First-principles data

When Si4As3NO2 [P1] is calculated with HSE06+BSE, the median of the energy distribution of optical transitions is 4.929 eV.
When Se4TeO [C2] is calculated with M06-2X, the median of the energy distribution of optical transitions is 6.238 eV.
We ran DFT-PBEsol on CsRb2Au3As2 [C2/m] and found that its median of the energy distribution of optical transitions is 3.102 eV.
We ran ωB97X on LiTiRhPb [F-43m] and found that its median of the energy distribution of optical transitions is 7.555 eV.
When stannite Cu2CdGeSe4 [I-42m] is calculated with DFT-r2SCAN, the median of the energy distribution of optical transitions is 2.963 eV.
We ran DFT-r2SCAN on Cs2Rb4Au6Sb3As [Pm] and found that its median of the energy distribution of optical transitions is 3.292 eV.
When Sb2OS2 [Cmc21] is calculated with DFT-HSE06, the median of the energy distribution of optical transitions is 4.291 eV.
We ran DFT-HSE06 on Mg4Ag2InGaS8 [Amm2] and found that its median of the energy distribution of optical transitions is 7.729 eV and its excess enthalpy over a mechanical mixture of I-42m Mg2AgInS4 and I-42m Mg2AgGaS4 is 3.503 meV per atom.
We ran DFT-r2SCAN on Ba2MgH6 [P-3m1] and found that its median of the energy distribution of optical transitions is 6.499 eV.
We ran DFT-HSE06 on arsenopyrite-type RhP2 [P21/c] and found that its median of the energy distribution of optical transitions is 4.379 eV.
We ran DFT-r2SCAN on CsHg2TlTe3Se [P1] and found that its median of the energy distribution of optical transitions is 3.754 eV and its excess enthalpy over a mechanical mixture of I222 CsHg2TlTe4 and I222 CsHg2TlSe4 is 4.675 meV per atom.
When Cd2Ta2O7 [C2/m] is calculated with SOGGA11-X, the median of the energy distribution of optical transitions is 11.70 eV.
When In2CrO6 [I-42m] is calculated with GW (G0W0 from r2SCAN), the median of the energy distribution of optical transitions is 7.342 eV.
When cadmium selenide (CdSe) [P4_2/mnm] is calculated with DFT-r2SCAN, the median of the energy distribution of optical transitions is 5.180 eV.
We ran DFT-HSE06 on Mg4TeS3O16 [P-43m] and found that its median of the energy distribution of optical transitions is 14.16 eV.
We ran MS-B86bl on Ag4SnSiS2Te4 [Cm] and found that its median of the energy distribution of optical transitions is 2.286 eV and its excess enthalpy over a mechanical mixture of Cmc21 Ag2SnSTe2 and Cmc21 Ag2SiSTe2 is -6.516 meV per atom.
When SrCaAg4Ge2S8 [P222] is calculated with DFT-PBEsol, the median of the energy distribution of optical transitions is 4.812 eV and the excess enthalpy over a mechanical mixture of I222 SrAg2GeS4 and I222 CaAg2GeS4 is 1.487 meV per atom.
We ran SCAN0 on Mg4Te3SO16 [P-43m] and found that its median of the energy distribution of optical transitions is 13.26 eV.
We ran TM on magnesium telluride (MgTe) [Fm-3m] and found that its median of the energy distribution of optical transitions is 4.437 eV.
We ran DFT-PBEsol on GaAl4As2Sb3 [Cm] and found that its median of the energy distribution of optical transitions is 3.624 eV.
We ran TM on Na2TlNbO4 [I-42m] and found that its median of the energy distribution of optical transitions is 6.813 eV.
When Ga6AsP5 [R3] is calculated with DFT-HSE06, the median of the energy distribution of optical transitions is 5.186 eV.
When SrAg2GeS4 [I222] is calculated with HSEsol, the median of the energy distribution of optical transitions is 6.480 eV.
We ran rev-vdW-DF2 on Pd2SiGeSe6 [Cm] and found that its median of the energy distribution of optical transitions is 2.959 eV, its excess enthalpy over a mechanical mixture of C2/m PdGeSe3 and C2/m PdSiSe3 is 1.045 meV per atom and its direction-averaged hole mass mh (harmonic mean) is 1.186 m₀.